We ran RPBE on r2SCAN geometries on Ni dissolved in trigonal tantalum hemicarbide [P-3m1] (element-rich limits at μi = μi(pure element) or where a vacancy formation energy reaches zero, other compounds neglected) (remark: the same calculation in r2SCAN missed its lab check) and found that its activation energy for Ta-vacancy-mediated diffusion at equilibrium under Ta-rich conditions, referenced to the most stable site is 7.51 eV and its C-rich equilibrium activation enthalpy of diffusion via V_Ta, with its most stable site as the zero of energy is 6.52 eV. When the gas-phase ion-pair formation e⁻ + AsH2Et → AsHEt⁺ + H⁻ + e⁻ is calculated with ωB97M-V//ωB97X-D3(BJ) (remark: not checked against measurements), the 0 K thermochemical threshold energy is 10.19 eV. When a layer of atomically adsorbed carbon on the (110) face of tetragonal MoSi2 terminated by molybdenum and silicon (supercell area of 1.25 nm²) is calculated with RPBE//rev-vdW-DF2 (remark: not checked against measurements; the surface itself rearranges; at best metastable in rev-vdW-DF2; may be far too high, as forms that rebuild the surface were set aside), the average formation energy per adsorbate at a coverage of 9.6 nm⁻², relative to gas-phase CH4 and H2 is 2.85 eV. When the reaction Mo(CO)6 → Mo(CO)5* + CO at a full inhibitor layer of (dimethylamino)dimethyl(octyl)silane (bound by SiMe2(nOct)(NMe2) + H* → SiC10H23* + C2H7N; 2.7 per nm²), less one molecule per cell, on a-Al2O3 with an OH site density of 7.2 sites/nm² (surface cell area 1.11 nm²) is calculated with ωB97M-V//r2SCAN+rVV10 (remark: not checked against measurements; an unconfirmed saddle; one patch of a glass that a learned potential made; the slab has a lower form), the ETS relative to the separated reactants is 1.07 eV and the activation barrier from the adsorbed state is 1.68 eV.